Simulation summary

Cl4Nb (space group C2/m) by r2SCAN+rVV10 => stiffness matrix element C44 7.8 GPa, stiffness matrix element C55 5.0 GPa, stiffness matrix element C66 8.1 GPa, stiffness matrix element C15 -2.6 GPa, stiffness matrix element C25 1.1 GPa, stiffness matrix element C35 0.4 GPa
Ti2NbAu (space group P4/mmm) by DFT-r2SCAN => stiffness matrix element C11 187 GPa, stiffness matrix element C12 149 GPa, stiffness matrix element C13 115 GPa, stiffness matrix element C33 211 GPa, stiffness matrix element C44 63.9 GPa, stiffness matrix element C66 59.7 GPa
Ag2Al2S6Sn (space group C2/m) by DFT-r2SCAN => stiffness matrix element C11 114 GPa, stiffness matrix element C12 31.1 GPa, stiffness matrix element C13 22.3 GPa, stiffness matrix element C22 116 GPa, stiffness matrix element C23 20.2 GPa, stiffness matrix element C33 149 GPa
C7H13ClN2O (space group P-1) by r2SCAN+rVV10 => stiffness matrix element C45 -0.1 GPa, stiffness matrix element C46 0.3 GPa, stiffness matrix element C56 0.1 GPa
C12H12BF2N3O (space group P-1) by r2SCAN+rVV10 => stiffness matrix element C44 3.9 GPa, stiffness matrix element C55 6.6 GPa, stiffness matrix element C66 5.2 GPa, stiffness matrix element C14 -0.4 GPa, stiffness matrix element C15 5.4 GPa, stiffness matrix element C16 -0.2 GPa
C2H12O4S (space group P21/c) by r2SCAN+rVV10 => stiffness matrix element C11 18.4 GPa, stiffness matrix element C12 9.8 GPa, stiffness matrix element C13 8.9 GPa, stiffness matrix element C22 14.5 GPa, stiffness matrix element C23 8.0 GPa, stiffness matrix element C33 26.7 GPa
double perovskite EuO6SbSr2 by DFT-r2SCAN => stiffness matrix element C44 70.4 GPa, stiffness matrix element C55 60.6 GPa, stiffness matrix element C66 70.9 GPa, stiffness matrix element C15 1.2 GPa, stiffness matrix element C25 -5.1 GPa, stiffness matrix element C35 4.9 GPa
Br10NiY6 (space group P-1) by r2SCAN+rVV10 => stiffness matrix element C11 53.3 GPa, stiffness matrix element C12 11.2 GPa, stiffness matrix element C13 9.6 GPa, stiffness matrix element C22 56.2 GPa, stiffness matrix element C23 12.1 GPa, stiffness matrix element C33 46.9 GPa
CuMg2IrO6 (space group P1) by DFT-r2SCAN => stiffness matrix element C45 1.9 GPa, stiffness matrix element C46 -7.9 GPa, stiffness matrix element C56 -4.3 GPa
AlCrO6Sn (space group P42nm) by r2SCAN+U => stiffness matrix element C11 296 GPa, stiffness matrix element C12 190 GPa, stiffness matrix element C13 149 GPa, stiffness matrix element C33 450 GPa, stiffness matrix element C44 124 GPa, stiffness matrix element C66 211 GPa
K2Au2P2Se6 (space group C2/m) by r2SCAN+rVV10 => stiffness matrix element C44 3.2 GPa, stiffness matrix element C55 6.3 GPa, stiffness matrix element C66 2.5 GPa, stiffness matrix element C15 1.6 GPa, stiffness matrix element C25 1.5 GPa, stiffness matrix element C35 -10.5 GPa
Y5SiTe5 (space group C2/m) by r2SCAN+rVV10 => stiffness matrix element C44 24.0 GPa, stiffness matrix element C55 44.3 GPa, stiffness matrix element C66 24.9 GPa, stiffness matrix element C15 -16.1 GPa, stiffness matrix element C25 0.8 GPa, stiffness matrix element C35 12.8 GPa